Computed values

ThMn (space group P21/m); DFT-r2SCAN; energy of formation: 0.1 eV/atom
WAsTe (space group R-3m); r2SCAN+rVV10; energy of formation: -0.1 eV/atom
Li2PtI6 (space group R-3); r2SCAN+rVV10; energy of formation: -0.7 eV/atom
RbTlSe2 (space group I4/mcm); DFT-PBE; energy of formation: -0.6 eV/atom